Simulation summary

According to HSE06-D3(BJ)//r²SCAN+rVV10, the ligand transfer F* + SiCl3(CH3) → Cl* + SiFCl2(CH3), which hands Cl to a top Sc atom (originally bonded to 5 F) on ScF$_3$(100) at its fivefold site (1.62 nm² surface cell) (remark: r2SCAN+rVV10 missed its lab check on barriers; a more strongly bound state lies off this path; the barrier may be largely the molecule's release from another site) has an overall barrier including desorption (largest rise from any state to a later one) of 0.53 eV.